Simulation summary

Sc4CO (space group No. 74) by DFT (r2SCAN) -> colour CIELAB (L*) 72, colour CIELAB (a*) -4, colour CIELAB (b*) 18, colour CIELAB (C*) 18